Calculated properties

Compound	Space group	Method	Volume [Å³/atom]
CdMg4Te5	Cm, monoclinic	PBEsol	34